Calculated properties

crystal  functional  reaction enthalpy at 298 K [kJ mol⁻¹]
gas-phase reaction CH2CCHCCH → CH2CCCCH + H  ωB97M(2)//PBE0-D3(BJ)  350.8